Calculated properties

With r2SCAN+rVV10, we obtain for a metal-ferroelectric-metal stack of (001)-oriented P4mm BaTiO3 and Fe(001) electrodes at zero bias (17 cation planes thick, ending in BaO, bcc Fe strained to fit the film, abrupt single-domain model, at the interface that the polarization points away from) (remark: not checked against measurements) an interfacial O–Fe contact density (O in the film, Fe in the electrode) of 6.4 per nm², a minimum distance between O in the film and Fe in the electrode of 1.93 angstrom, an average O(film)–Fe(electrode) bond length of 1.93 angstrom, an interfacial Ba–Fe contact density (Ba in the film, Fe in the electrode) of 31.8 per nm², a minimum distance between Ba in the film and Fe in the electrode of 2.76 angstrom and an average Ba(film)–Fe(electrode) bond length of 3.42 angstrom.